DFT results

Within PBE+U, Sr2NiTeO6 (I4/m) (+1% uniaxial strain along [001]) (remark: not the ground state) is found to have a net moment of 0.2 μB/atom.

Within PBE, tetragonal NaMnP (P4/nmm) ((100)-plane biaxial strain: -1.5%) is found to have a net moment of 0.4 μB/atom.

Within rSCAN, cubic MnPd₂Sb (Fm3̄m) (cell parameters taken from MnCo₂Sb) is found to have a net moment of 1.0 μB/atom. As measured, unstrained MnPd2Sb (L21) has a saturation moment per atom of 1.1 μB (spontaneous magnetisation at 4.2 or 5 K).

Suzuki-type Na₆MnCl₈ was studied in LDA, where its net moment equals 0.3 μB/atom.

Within r²SCAN, tetragonal Ca₂MnSn₂O₇ (P4̄2₁m) is found to have a net moment of 0.0 μB/atom.

Within r²SCAN, tetragonal copper cobalt tin selenide (I4̄2m) (+2.4% biaxial strain parallel to (110), zero out-of-plane strain) is found to have a net moment of 0.4 μB/atom.

Within PBEsol, orthorhombic MnFeNiO₄ (Imma) (uniaxial strain ∥ [100]: +0.8%) is found to have a net moment of 0.1 μB/atom.

CrMnSb2 (P-3m1) was studied in AM05, where its net moment equals 1.4 μB/atom.